First-principles data

Y2Co3NiSi4 (yttrium cobalt nickel silicide) (C222)
functional: r²SCAN
remark: doubtful: it includes the strain energy of another functional's geometry
enthalpy of formation: -0.8 eV/atom

orthorhombic perovskite MgGeO3
functional: MACE-MPA-0 (machine-learned potential)
enthalpy of formation: -2.2 eV/atom
observed: MgGeO3 (phase not stated): formation enthalpy -1208.3 kJ/mol (298 K)

NaHg2GaS4 (P1)
functional: PET-OMat-S (machine-learned potential)
enthalpy of formation: -0.5 eV/atom

Ca2Ru3O8 (calcium ruthenium oxide) (C2/m)
functional: HSE
remark: doubtful: the cell isn't fully relaxed
enthalpy of formation: -1.7 eV/atom

Sr2In3GaO8 (strontium indium gallium oxide) (R-3m)
functional: HSE
enthalpy of formation: -2.0 eV/atom

Nb-Cr compound NbCr5 (Cmmm)
functional: GGA-PBEsol
enthalpy of formation: 0.1 eV/atom

WVS2Se2 (P-6m2)
functional: rMS-RPBEl
remark: doubtful: it includes the strain energy of another functional's geometry
enthalpy of formation: -0.6 eV/atom

Ag-In compound Ag3In2 (P-3m1)
functional: r²SCAN
enthalpy of formation: 0.0 eV/atom